First-principles data

With PET-OMat-S (machine-learned potential), we obtain for K<sub>2</sub>YbCl<sub>4</sub> (I4/mmm, No. 139) a formation energy from the elements of -2.0 eV atom⁻¹.
Calculations on elpasolite Cs<sub>2</sub>KAlF<sub>6</sub> (Fm-3m, No. 225) with DFT-LDA yield a formation energy from the elements of -3.4 eV atom⁻¹.
Calculations on Al<sub>2</sub>PTaO<sub>8</sub> (Cmmm, No. 65) with r²SCAN+D3(BJ) yield a formation energy from the elements of -2.8 eV atom⁻¹.
With vdW-DF3-opt1, we obtain for Y2HfGa5 (I4mm) (remark: doubtful: it includes the strain energy of another functional's geometry) a formation energy from the elements of -0.6 eV atom⁻¹.
With GGA-PBEsol, we obtain for MgY2GeO6 (R-3) a formation energy from the elements of -3.0 eV atom⁻¹.
With PET-OMat-S (machine-learned potential), we obtain for Mn<sub>2</sub>OsSi (Pmmm, No. 47) a formation energy from the elements of -0.3 eV atom⁻¹.
With HSE, we obtain for Cu<sub>2</sub>ZnSnSe<sub>2</sub>S<sub>2</sub> (Cmm2, No. 35) a formation energy from the elements of -0.5 eV atom⁻¹.
With MACE-MPA-0 (machine-learned potential), we obtain for SrCaAgBi (F-43m, No. 216) a formation energy from the elements of -0.6 eV atom⁻¹.
With MACE-MPA-0 (machine-learned potential), we obtain for ordered CdS<sub>0.5</sub>Te<sub>0.5</sub> (I4<sub>1</sub>/amd, No. 141) a formation energy from the elements of -0.4 eV atom⁻¹.
Calculations on LaY<sub>2</sub>ZrO (P4/mmm, No. 123) with r²SCAN yield a formation energy from the elements of -1.2 eV atom⁻¹.
With MACE-MPA-0 (machine-learned potential), we obtain for LaAlTa<sub>2</sub>O<sub>8</sub> (P2/m, No. 10) a formation energy from the elements of -3.1 eV atom⁻¹.
Calculations on ordered Hf<sub>0.5</sub>Zr<sub>0.5</sub>TaGe (I4mm, No. 107) with optB88-vdW (remark: doubtful: it includes the strain energy of another functional's geometry) yield a formation energy from the elements of -0.6 eV atom⁻¹.
With HSE, we obtain for Mg4CdZnO6 (Pm) a formation energy from the elements of -2.2 eV atom⁻¹.
With HSE, we obtain for W<sub>2</sub>IrRh (Cmmm, No. 65) (remark: doubtful: it includes the strain energy of another functional's geometry) a formation energy from the elements of -0.3 eV atom⁻¹.
Calculations on Na<sub>2</sub>Li<sub>4</sub>AcScP<sub>4</sub> (C2/m, No. 12) with HSE yield a formation energy from the elements of -0.9 eV atom⁻¹.
Calculations on CuCd2GaTe4 (I-42m) with GGA-PBEsol yield a formation energy from the elements of -0.3 eV atom⁻¹.